First-principles data

## LaNi2Si2 in I4/mmm
r²SCAN results
formation energy per atom: -0.68 eV per atom

## intermetallic BaYCu<sub>4</sub> in Pmma, no. 51
r²SCAN results
magnetic moment per atom: 0.00 μB per atom

## H–Ge<sub>2</sub>–H film with an areal hole concentration of 1.6×10¹³ cm⁻² at a strain of +1.5%
Our DFT code (LDA, rigid bands) results
Stark shift of the band gap: -8 meV
gate bias voltage: -1.54 V
capacitive equivalent thickness: 1.69 nm

## zinc gallium iodide ZnGa<sub>2</sub>I<sub>4</sub> in P2<sub>1</sub>, no. 4
r2SCAN+rVV10 results
m<sub>h</sub>* along the heaviest direction: 1.05 m_e
splitting between the top two valence bands at the VBM: 0.43 eV
minimum CB to CB+1 separation ΔE<sub>min</sub> around the CBM: 0.09 eV
minimum splitting between the top two valence bands near the VBM: 0.31 eV
energy separation between the CBM and the opposite-spin conduction band edge: 0.00 eV
absolute VBM offset between spin channels: 0.00 eV

## Ni(tetrazine)[Pt(CN)4] at +0.4% strain
r2SCAN-D4 results
SO<sub>2</sub> binding strength: 67.4 kJ mol⁻¹
CO<sub>2</sub> binding strength: 37.8 kJ mol⁻¹
pore limiting diameter: 3.8 Å
void fraction: 52.4 %

## potassium hafnium oxide K<sub>2</sub>HfO<sub>3</sub> in Pnma, no. 62
DD-RSH-CAM with spin-orbit coupling results
calculated lowest direct band-to-band transition energy minus band gap in DD-RSH-CAM: 0.00 eV

## MgWO<sub>4</sub>·H<sub>2</sub>O in C2/c, no. 15
r²SCAN results
magnetic moment per atom: 0.00 μB per atom

## yttrium cobalt germanide Y<sub>2</sub>CoGe<sub>2</sub> in C2/m, no. 12, (20-1) surface
PET-MAD results
energy of the NH<sub>3</sub> dissociation transition state, optimised and evaluated with a machine-learned interatomic potential: -0.41 eV
MLIP molecular adsorption energy of NH<sub>3</sub> (MLIP-relaxed structures): -1.12 eV
machine-learned force field (MLFF) energy of side-by-side NH<sub>3</sub> dissociation products at MLFF-optimized geometries: -1.14 eV

## (010) intermetallic CsAu<sub>2</sub>Sn surface in Cmcm, no. 63
r²SCAN results
surface energy: 0.11 J m-2

## Si: the Si(001) surface with 2 Br and 2 Si added, structure 12007f
r²SCAN results
E − E<sub>initial</sub>: -0.43 eV

## lanthanum cobalt gallium oxide La<sub>8</sub>Co<sub>3</sub>Ga<sub>5</sub>O<sub>24</sub> in R-3, no. 148, element: O, temperature: 1200, vacancies: 2
PET-MAD corrected by r2SCAN+U, by classical dynamics results
remark: an upper limit
log₁₀ of the oxygen self-diffusion coefficient (or its upper limit) from molecular dynamics with a DFT-corrected interatomic potential at 1200 K with 2% of O sites vacant: -7.07 cm²/s
log σ<sub>ion</sub> (or upper bound) for O at T = 1200 K and 2% O-site vacancy concentration: -1.58 log₁₀ of S/cm

## lanthanum rhodium silicide LaRhSi<sub>3</sub> in I4mm, no. 107, (100) surface
r²SCAN results
E<sub>a</sub>(H<sub>2</sub>(g) dissociative adsorption, r2SCAN): 0.00 eV
energy barrier for H<sub>2</sub> dissociation from the molecularly adsorbed state (r²SCAN): 0.13 eV
H<sub>2</sub> dissociation TS energy (r2SCAN): -0.17 eV
r2SCAN molecular adsorption energy of H<sub>2</sub>: -0.30 eV
r²SCAN co-adsorption energy of adjacent H<sub>2</sub> fragments: -0.44 eV

## CsCaSb in P4/nmm
DD-RSH-CAM with spin-orbit coupling results
calculated band gap: 2.69 eV

## intermetallic Mg<sub>3</sub>Hf<sub>3</sub>Pd<sub>2</sub> in P4/mmm, no. 123
GGA-PBEsol results
mean atomic volume: 19.1 Å^3/atom

## intermetallic HoPtIn in P-62m, no. 189
r²SCAN results
ρ: 12.30 g cm⁻³
formation energy with respect to competing phases: -67 meV per atom
electronic DOS g(E<sub>F</sub>): 0.69 per eV per atom

## Na<sub>2</sub>SiTeO<sub>6</sub> in P-1, no. 2, gap: HSE06
the Bethe-Salpeter equation (on r2SCAN's bands) results
lowest singlet exciton binding energy from the Bethe–Salpeter equation: 0.856 eV
E(first bright exciton) − E(S<sub>1</sub>): 207 meV
total oscillator strength of the first bright excitonic transition: 0.15 per nm³
oscillator strength of the first bright exciton along its strongest polarization direction: 0.4 per nm³
exciton singlet–triplet splitting: 271.5 meV

## InOCl in Pmmn, no. 59
vdW-DF-cx results
ρ: 4.58 g cm⁻³
formation energy with respect to competing phases: -4 meV per atom
measured: density 4.64 g/cm³

## H/Ge<sub>3</sub>Si<sub>1</sub>/CH3 (strain +1%, 1.9E13 electrons/cm²)
VASP (PBE, rigid bands) results
Stark shift of the band gap: 54 meV
gate bias voltage: 2.44 V
capacitive equivalent thickness: 1.85 nm

## Ti3Cd2 in P-3m1, face: (0 0 1)
a learned potential, on slabs that it relaxed and DFT didn't results
Wulff-averaged surface energy from slabs optimized by a machine learning interatomic potential without DFT relaxation: 1.44 J m-2
relative area of the predominant {hkl} family on the equilibrium crystal shape (ECS), from MLIP-optimized slabs without DFT reoptimization: 31 %
equilibrium crystal shape (ECS) flatness (slabs relaxed by ML potential, not DFT): 1.32
Wulff shape elongation (MLIP-relaxed slabs, no DFT relaxation): 1
equilibrium morphology sphericity (slabs optimised by ML potential, not by DFT): 0.93
proportion of the equilibrium habit covered by {001} faces, based on MLP-relaxed slabs without DFT re-relaxation: 31 %

## (221) intermetallic BaLa<sub>3</sub> surface in Pm-3m, no. 221
GGA-PBE results
remark: perhaps lowered by a distortion
surface energy: 0.55 J m-2

## (102) alpha-MoGe<sub>2</sub> surface
r²SCAN results
surface energy: 1.62 J m-2

## rocksalt BaSe in Fm-3m, no. 225
HSE results
calculated minimum direct band gap: 3.04 eV
measured: smallest direct gap 3.66 eV (NaCl structure, 2 K, at X)

## barium lanthanum antimonide BaLa<sub>3</sub>Sb<sub>2</sub> in P4/nmm, no. 129
GGA-PBE results
formation energy per atom: -0.89 eV per atom

## zinc-doped GaP with a dopant concentration of 10^19.2 cm⁻³, annealed at 475 °C after growth at 900 °C, an anion share of 0.6 and a hydrogen partial pressure of 10^−1 bar
VASP (PBEsol with hybrid band edges) results
log10 of the p-type carrier density in 1/cm³: 19.13
log₁₀ solid solubility (cm⁻³): 19.59
solute supersaturation Δμ: -0.103 eV

## UThSe2 in P4/mmm, No. 123
r²SCAN results
ρ: 10.05 g cm⁻³
formation energy with respect to competing phases: 0 meV per atom
crystal binding energy relative to isolated atoms: 5.70 eV per atom
electronic DOS g(E<sub>F</sub>): 0.77 per eV per atom

## CsAs<sub>4</sub>O<sub>6</sub>Cl in P6/mmm, no. 191
HSE06+D3 results
calculated band gap: 4.80 eV

## SnO, doped with 10^19.6 cm⁻³ Na, grown at 545 °C with anion share 1
Our DFT code (r2SCAN) results
remark: in holes, at the solubility limit
log₁₀(doping limit/cm⁻³): 19.89

## Al<sub>3</sub>InP<sub>3</sub>As/Si<sub>2</sub>Ge<sub>5</sub>Sn heterostructure with a cation-first interface and −1.6% strain in Si<sub>2</sub>Ge<sub>5</sub>Sn
GGA-PBEsol results
absolute barrier strain: 0.139 %

## intermetallic ThUGa<sub>6</sub> in Fm-3m, no. 225
GGA-PBE results
mean atomic volume: 20.6 Å^3/atom

## Pb2CdO2Cl2 in C2/m, (001) surface
band alignment in G0W0 (on r2SCAN's bands) results
ionisation energy of the most stable surface (G₀W₀): 6.85 eV
EA (G0W0): 2.98 eV

## TlBO<sub>3</sub> in Cmcm, no. 63
HSE results
calculated minimum direct band gap: 3.04 eV

## SnSe doped to 10^19.62 cm⁻³ with lithium and grown at 570 °C with the anion chemical potential a fraction 1 of the way from the anion-poor to the anion-rich limit
Our DFT code (r2SCAN) results
log10 of the p-type carrier density in 1/cm³: 20.19
log10 of the compensating charge concentration in cm⁻³: 14.63
log₁₀ solid solubility (cm⁻³): 20.21
solute supersaturation Δμ: -0.133 eV